Calculated properties

- Sr₃Ru₂O₅Br₂ (I4/mmm), -1.5% biaxial strain parallel to (001): DFT-PBEsol lattice strain perpendicular to the (001) planes 3.664 %